At the HISS level, a silicon-on-carbon antisite next to an interstitial fluorine atom in 4H-silicon carbide (hexagonal C site, spin moment 0 μB in charge state +1 and 1 μB in charge state 0, metastable in charge state +1) (remark: one charge is never the lowest (negative U); one vibration describes it poorly; from an extrapolated curve; such values missed their lab check) shows a Huang Rhys factor (charge 0, from the geometry of charge +1) of 31.

According to LAK on r2SCAN geometries, BAs (F-43m) with Mg on 3.12% of the B sites (1.1×10²¹ cm⁻³) (periodic array of neutral dopants, at the undoped r2SCAN lattice, no spin-orbit coupling) (remark: not checked against measurements) has a Fermi level below the valence band edge (undoped host with as many holes in rigid bands) of 0.386 eV and a density of states at the Fermi level (undoped host with as many holes in rigid bands) of 4.8e+21 per eV per cm³.

According to PBEsol on HSE06 geometries, a technetium atom occupying a silicon lattice site in beta-silicon nitride (space group P63/m) (charge -2, spin 1/2, about C1 symmetry, nucleus: Tc with 5 N at 1.96 to 2.45 Å, part of the defect and with the most spin) (remark: not checked against measurements) has a quadrupole coupling eQVzz/h of ⁹⁹Tc of 46.5 MHz.

According to r2SCAN+rVV10, the band of the wag of BH2 bonded to two Ge (one mode per cell) at the reacting site after the step BH3(g) + H* → BH2* + H2(g) (at a surface Ge atom next to Ge) on H-covered Si(001)-2×1 (2.4 nm² cell) (remark: not checked against measurements; the product may have lower forms) has an infrared intensity (per cell, field normal to the surface) of 2.8 km/mol.

At the ωB97M-V/SMD//B3LYP-D4 level, the aqueous oxidation of the Si-Si bond of SiF3-SiH2CH3 (a cluster model of carbon-doped silicon) by peracetic acid (3 further explicit waters, etchant at 1 mol/L, multistep oxidation) (remark: this method missed its lab check) shows a Gibbs energy barrier at 25 °C (largest rise from the reactants or any minimum reached first) of 56.0 kJ/mol, a log10 of the Eyring rate per bond in s⁻¹ (25 °C, 1 mol/L of etchant) of 3.0 and a log10 of the second-order Eyring rate constant per bond in L mol⁻¹ s⁻¹ (25 °C, dilute limit) of 3.0.

At the r2SCAN-D4/SMD//B3LYP-D4 level, the attack of HF2⁻, accompanied by NH4⁺, that cleaves the Si–Ge bond of Si(OH)3-GeH3 (a molecular model of SiGe) in water (3 more waters included explicitly, 1 mol dm⁻³ etchant with its components already associated, proceeds associatively) (remark: this method missed its lab check) shows a Gibbs energy of the product complex relative to the separated reactants (25 °C) of -92.0 kJ/mol.

At the RPBE at r2SCAN's lattice level, Si on Al's site in wurtzite AlN (space group P63mc) (charge -1, Cs symmetry, atom: the defect's Si, with 3 N and 2 Al as neighbours) shows a single-atom (Einstein) wavenumber (stiffest axis, with all other atoms held) of 514 cm-1.

At the r2SCAN ΔSCF on r2SCAN+rVV10 geometries level, a surface Al atom (bonded to 5 O; 2.5 Å below the adsorbate-free surface's top heavy atom) beside intact adsorbed RuCp2 on Al2O3 (amorphous, bare surface) (surface concentration Γ = 0.90 nm⁻²) (remark: its lab check passed, but had no case like this; one small patch, and a learned potential made the glass; its calibration, in a metal, may not carry over; a bond of the surface opens) shows a core-level Al 2p3/2 binding energy (from the vacuum level of the adsorbate-free surface, calibrated to one measured line) of 80.18 eV.

At the HSE06 level, Ga vacancy near the pseudomorphic Al0.5Ga0.5N/GaN(0001) interface (6.2 Å deep in GaN from interface 1, the Ga-polar (0001) face of GaN in contact with Al0.5Ga0.5N, 4-fold N coordinated) (remark: one site in one model; a metastable level; the defect moves or rebonds away from this site; a broken-symmetry spin state; this method missed its lab check) shows a transition level above valence band of GaN (+2/+1) of 0.97 eV, a transition level below conduction band of GaN (+2/+1) of 2.24 eV, a transition level above valence band of Al0.5Ga0.5N (+2/+1) of 1.45 eV and a transition level below conduction band of Al0.5Ga0.5N (+2/+1) of 2.70 eV.

At the harmonic transition-state theory on optB88-vdW//rev-vdW-DF2 level, the surface step chd* → cyclo[CH2CHCHCHCHCH]* + H* on the Mo(110) surface carrying 1.7 preadsorbed C6H6 per nm² (1.75 nm² cell, chd: 1,3-cyclohexadiene) (remark: the same calculation in rev-vdW-DF2 missed its lab check on clean surfaces' barriers; may be too fast, as any rise to the separated fragments isn't counted) shows a log10 of the forward rate constant in s⁻¹ (200 °C) of 11.7, a log10 of the forward rate constant in s⁻¹ (300 °C) of 12.0 and a log10 of the forward rate constant in s⁻¹ (400 °C) of 12.2.

At the LDA level, polar orthorhombic HfO2 (No. 29) with 3.12% of the anions replaced by C and 3.12% of the O sites vacant to balance charge (Hf32C2O60 cell at its equilibrium lattice parameters) (remark: not checked against measurements) shows a mean optical permittivity of 5.97.

According to HSE06, missing N atom near the interface of a Si3N4 film on GaN(1-100) (at a depth of 2.5 Å in amorphous Si3N4 from interface 2, 3-fold coordinated by Si) (remark: one site in one model; a metastable level; not converged with the cell's size; this method missed its lab check) has a transition level above valence band of GaN (+3/+2) of 1.56 eV, a transition level below conduction band of GaN (+3/+2) of 1.65 eV, a transition level above valence band of amorphous Si3N4 (+3/+2) of 0.59 eV and a transition level below conduction band of amorphous Si3N4 (+3/+2) of 3.86 eV.

According to HSE06, Be on B's site next to interstitial H in BN (space group F-43m) (in its lowest form at each charge) (remark: the pair may not be bound; not checked against measurements) has a transition level above the valence band top at a hydrostatic volume change of -1.5% (0/-2) of 5.078 eV, a transition level above the valence band top at a hydrostatic volume change of +1.5% (0/-2) of 4.972 eV, a transition level above the valence band top at -2% biaxial strain in the (001) plane in the most favourable orientation (0/-2) of 5.064 eV, a transition level above the valence band top at +2% biaxial strain in the (001) plane in the most favourable orientation (0/-2) of 4.749 eV, a transition level above the valence band top at -1% strain under uniaxial stress along [110] in the most favourable orientation (0/-2) of 5.007 eV and a transition level above the valence band top at +1% strain under uniaxial stress along [110] in the most favourable orientation (0/-2) of 4.950 eV.

At the rev-vdW-DF2 level, an ordered monolayer of the thiol C10H5F17S (R-SH → RS* + ½ H2, R = 1H,1H,2H,2H-perfluorodecyl) on clean Ni(111) single-crystal surface (3.21 molecules/nm², 1 per cell) (remark: this kind of calculation missed its lab check; such tilts were far too large) shows a tilt of the tails from the surface normal of 43 degrees.

According to r²SCAN, an In atom (bonded to 5 O; 3.91 Å from the defect) at interstitial H (charge +1; as a hydroxyl; nearest metals Ga at 2.3 Å, Ga at 2.4 Å, Ga at 2.7 Å, Ga at 2.8 Å and In at 2.9 Å) in a-In-Ga-O (cation ratio In:Ga = 1:1) (remark: not checked against measurements; a learned potential made the glass; without the cell's charged background, about 0.2 eV higher per unit of positive charge; with the core hole its sign may differ) has an initial-state In 1s binding-energy shift (relative to its element's mean in the defect-free film) of 0.38 eV and an initial-state In 1s binding-energy shift (relative to the same atom without the defect) of 0.11 eV.

At the optB88-vdW//rev-vdW-DF2 level, scission of surface-bound Al(CH3)3 into surface-bound Al(CH3)2 and CH3 on Rh(100) (remark: this method puts whole depositions too far uphill) shows a reaction energy (each species adsorbed separately) of -0.20 eV.

At the RPBE + harmonic transition-state theory on rescaled rev-vdW-DF2 geometries and vibrations level, outward migration of hydrogen at the aluminum-terminated θ-CuAl2(001) surface (1.4 H atoms per nm², from the lowest-energy site 2.15–5 Å below the surface to the lowest-energy site up to 2.15 Å below it, without tunneling) (remark: not checked against measurements) shows a log10 of the rate constant in s⁻¹ (200 °C) of 10.3, a log10 of the rate constant in s⁻¹ (300 °C) of 10.8 and a log10 of the rate constant in s⁻¹ (400 °C) of 11.2.

At the r2SCAN-D4//ωB97X-D3(BJ) level, the gas-phase dissociation InCl2(hfac) → InCl2 + hfac (hfac: hexafluoroacetylacetonato) (remark: not checked against measurements) shows a bond dissociation energy at 0 K of 3.68 eV.

According to HSE06, an indium atom occupying a hafnium lattice site next to a niobium atom occupying a hafnium lattice site in monoclinic hafnia (space group P21/c) (charge +1, spin 1/2, about C1 symmetry, nucleus: O with 3 Hf at 2.04 to 2.19 Å, 2.71 Å from the atom with the most spin) has an isotropic ¹⁷O hyperfine coupling a of -10.6 MHz, an axial ¹⁷O hyperfine coupling b (A∥ = a + 2b) of -9.83 MHz, a net spin on the atom (in its Voronoi cell) of 0.055 electrons, a net s spin on the atom (in its PAW sphere) of 0.002 electrons and a net p spin on the atom (in its PAW sphere) of 0.051 electrons.

At the r²SCAN level, an oxygen vacancy close to the interface between amorphous SiO2 and (-201) β-Ga2O3 (2.9 Å into the β-Ga2O3 from interface 1, total charge +1, reaction: H in the O vacancy → the vacancy + H on a nearby anion) (remark: one path at one site in one model; not checked against measurements) shows a forward barrier of 2.19 eV, a reverse barrier of 1.42 eV and a reaction energy (final less initial state) of 0.77 eV.

According to HSE06, Hf on La's site next to interstitial H in hexagonal La2O3 (space group P-3m1) (charge -1, spin 1/2, about Cs symmetry, nucleus: La with 7 O at 2.39 to 2.93 Å, with the most spin, mean of 2 alike) (remark: hardly checked against measurements for such a metal; a lower, rearranged state exists; the cell is far too small for this state; the orbital term is left out, and may be large; the isotropic part lacks core polarization) has a principal ¹³⁹La hyperfine value (smallest in size) of 9.72 MHz, a principal ¹³⁹La hyperfine value (middle in size) of 10.3 MHz and a principal ¹³⁹La hyperfine value (largest in size) of 35.6 MHz.

According to rev-vdW-DF2, H2O(ads) → OH(ads) + H(ads) on Me-amd-precovered (3.1 nm⁻²) Ru(0001) (1.59 nm² cell, Me-amd: N,N'-dimethylacetamidinate) has a O-H distance in the transition state (breaking bond) of 1.41 Å, a magnitude of the transition state's imaginary frequency (rigid slab) of 1073 cm-1, a net Bader charge on the adsorbate in the transition state of -0.40 e and a zero-point correction to the forward barrier of -0.19 eV.

At the PBEsol level, the band of the C-H stretch of CH bonded to two C and Ru (5 modes per cell) at the reacting site after the step RuCp2 → Ru(C5H5)* + C5H5* on uncovered (110) face of tantalum (in-plane cell area of 1.2 nm²) (remark: such values missed their lab check in r2SCAN+rVV10; the product may have lower forms) shows a harmonic wavenumber (intensity-weighted mean) of 3159 cm-1.

According to r2SCAN on r2SCAN+rVV10 geometries, a Cl atom (bonded to 2 In of the surface) of reacted SiMe3Cl (split into C3H9Si (on O) and Cl (on In)) on hydroxylated bixbyite In2O3(111) surface with 3.4 bridging OH groups per nm² (surface concentration Γ = 0.56 nm⁻²) (remark: other products may be lower) has a Bader charge of Cl (ground state) of -0.69 e, a Bader charge of Cl (with the core hole, counting its charge) of 0.01 e and an adsorbate's gain of Bader electrons with the core hole (which overstates the charge transfer) of 0.27.